Simulation summary

Within DFT-HSE06, SrYAl2 (Amm2) (remark: doubtful: it relaxed to a cell whose proportions differ from the given one's by over 8%) is found to have a transverse acoustic velocity v_T in polycrystalline form of 2.890 km/s and a Debye temperature (elastic) of 309.0 K.
Within BEEF-vdW, paramelaconite (Cu4O3) is found to have a total magnetic moment per atom of 0.15 Bohr magnetons per atom.
Within DFT-PBEsol, SrLa2YRu (P4/mmm) is found to have a density of electronic states g(E) within roughly 0.2 eV on either side of the Fermi level of 1.114 states/eV per atom, a Hill shear modulus of 19.16 GPa, an aggregate Young's modulus Y (VRH) of 50.02 GPa, an elastic tensor component C11 of 73.61 GPa, an elastic tensor component C12 of 25.60 GPa and an elastic tensor component C13 of 28.00 GPa.
orthorhombic tridymite (SiO2) (C2221) (+1.6% uniaxial strain along [100]) was studied in DFT-PBEsol, where its lowest Γ-point phonon frequency excluding acoustic modes (imaginary reported as negative) equals 34.10 cm^-1.